Simulation summary

Au (Fm3̄m, #225), interstitial H at the 60° dislocation with Burgers vector b = 1/2⟨110⟩, Burgers vector b = 1/2⟨110⟩, ξ = ⟨110⟩, glide on (111), linear defect density of 1 per 8.7 Å
functional: DFT (PBEsol)
distance from H to its nearest atom (in the bulk): 1.86 Å
Löwdin charge of H (in the bulk): -0.23 e